First-principles data

Task: estimate the HSE result for interstitial Au in ZrSiO4 (I41/amd) (remark: this charge state isn't settled).
Answer: closest gold–silicon distance, charge state -2 2.27 angstrom and closest gold–silicon distance, charge state -4 2.36 angstrom